First-principles data

Y$_3$C in Immm / HISS / density of states N(E) averaged over approximately E$_F$ ± 0.2 eV: 0.866 states/eV per atom / ⟨v$_F$⟩: 2.166 10⁵ m/s
NbIr$_2$ in I4/mmm / BLYP / density of states N(E) averaged over approximately E$_F$ ± 0.2 eV: 1.505 states/eV per atom / ⟨v$_F$⟩: 2.579 10⁵ m/s
Ni2AuGa in Cmmm / DFT-LDA / density of states N(E) averaged over approximately E$_F$ ± 0.2 eV: 0.553 states/eV per atom / ⟨v$_F$⟩: 4.108 10⁵ m/s
Y$_2$HfInN in P4/mmm / DFT (PBEsol) / density of states N(E) averaged over approximately E$_F$ ± 0.2 eV: 0.675 states/eV per atom / isotropic shear modulus μ (Hill approximation): 69.21 GPa / E$_{VRH}$: 171.3 GPa / stiffness matrix element C11: 199.1 GPa / stiffness matrix element C12: 30.54 GPa / stiffness matrix element C13: 71.09 GPa
Zr$_2$Te in P6$_3$/mmc, in the Zr$_2$Se lattice / DFT (PBEsol) / density of states N(E) averaged over approximately E$_F$ ± 0.2 eV: 0.405 states/eV per atom
La$_2$PtGe$_3$ in Imm2 / DFT-LDA / density of states N(E) averaged over approximately E$_F$ ± 0.2 eV: 0.489 states/eV per atom
ScTeSe in Cm / SG4 / density of states N(E) averaged over approximately E$_F$ ± 0.2 eV: 0.346 states/eV per atom
ZrRhPdAg in Pmmm / DFT-LDA / density of states N(E) averaged over approximately E$_F$ ± 0.2 eV: 0.205 states/eV per atom / ⟨v$_F$⟩: 4.034 10⁵ m/s
Cd$_2$Si in Fm$\bar{3}$m / r2SCAN meta-GGA / density of states N(E) averaged over approximately E$_F$ ± 0.2 eV: 0.192 states/eV per atom / ⟨v$_F$⟩: 9.207 10⁵ m/s
HfMoSi$_2$C$_4$ in P3m1, (0001) in-plane biaxial strain of -1% / SOGGA11 (remark: doubtful: the average over energy may be far from the value at the Fermi level itself, and can even change the other way) / density of states N(E) averaged over approximately E$_F$ ± 0.2 eV: 0.364 states/eV per atom
Cu / MS0 / density of states N(E) averaged over approximately E$_F$ ± 0.2 eV: 0.291 states/eV per atom / ⟨v$_F$⟩: 11.10 10⁵ m/s / direction-averaged ω$_p$: 9.221 eV / orientation-averaged ρλ product: 6.461 10⁻¹⁶ Ω m²; vs measured: plasma energy 9.3 eV (optical constants)
BaPd2As2 in P4/mmm / vdW-DF2 / density of states N(E) averaged over approximately E$_F$ ± 0.2 eV: 0.400 states/eV per atom